Computed values

Formula, Symmetry, System, Functional, Remark, net magnetization [μB/atom]
Mn5FeCo6, Cmmm, -, DFT-HSE06, -, 2.49
(11-20) Ti2Cr2CN3 surface, R-3m, 5.9 Å film, DFT (LDA), -, 0.00
Co3PtPd2, -, "slab model of the (100) surface, about 11 Å thick (on the ordered crystal's own axes)", optB88-vdW, -, 1.08
TiTaCo4Ni2, Pmm2, -, DFT-r2SCAN, doubtful, 0.34